DFT results

Within DFT (PBEsol), GeSi3O8 (space group No. 5) (with the lattice vectors of SnSi3O8) is found to have an average nearest-neighbor distance ⟨dNN⟩ of 1.644 Å.
Within DFT (PBEsol), ScZnAlO4 (space group No. 160) (+2% biaxial strain in (0001), no Poisson relaxation) is found to have an average nearest-neighbor distance ⟨dNN⟩ of 1.944 Å, a shortest center-to-vertex distance in the O coordination polyhedron of 1.876 Å and a longest O bond length in the first coordination shell of 2.154 Å.
SnSSe (space group No. 160) (with the lattice vectors of MoSSe) was studied in PBE+D3(BJ), where its average nearest-neighbor distance ⟨dNN⟩ equals 2.649 Å and its ⟨dNN⟩ (Sn site, 6-fold coordination) equals 2.696 Å.
WTiO4 (space group No. 119) (sheared by +1.2% between the [100] and [001] axes) was studied in DFT (PBE), where its average nearest-neighbor distance ⟨dNN⟩ equals 1.970 Å, its shortest center-to-vertex distance in the W coordination polyhedron equals 1.968 Å and its longest W bond length in the first coordination shell equals 2.062 Å.
Within PBE+D3(BJ), Ti3MoS8 (space group No. 187) (under uniaxial strain of +2.4% in the [11-20] direction, other dimensions fixed) is found to have an average nearest-neighbor distance ⟨dNN⟩ of 2.418 Å, a shortest center-to-vertex distance in the S coordination polyhedron of 2.414 Å and a longest S bond length in the first coordination shell of 2.439 Å.
Within DFT (PBEsol), platinum monobismuthide (space group No. 194) (with the lattice vectors of PtSn) is found to have an average nearest-neighbor distance ⟨dNN⟩ of 2.731 Å and a ⟨dNN⟩ (Bi site, 6-fold coordination) of 2.742 Å.
Within DFT (PBEsol), Ba2SrTi3O9 (space group No. 38) (+1.6% biaxial strain in (001), no Poisson relaxation) is found to have an average nearest-neighbor distance ⟨dNN⟩ of 2.068 Å, a shortest center-to-vertex distance in the Ti coordination polyhedron of 1.863 Å and a longest Ti bond length in the first coordination shell of 2.163 Å.
Within r2SCAN meta-GGA, Ta3Nb4VN8 (space group No. 8) (+2.4% biaxial strain in (001), no Poisson relaxation) is found to have an average nearest-neighbor distance ⟨dNN⟩ of 2.213 Å, a shortest center-to-vertex distance in the Ta coordination polyhedron of 2.204 Å and a longest Ta bond length in the first coordination shell of 2.264 Å.